crystal & symmetry & theory & crystal density [g/cm3] & cohesive energy [eV/atom] & total density of states (TDOS) at E_F [per eV per atom] \\
\hline
ThRuSiN & #129 & r²SCAN & 8.78 & 6.66 & 0.353 \\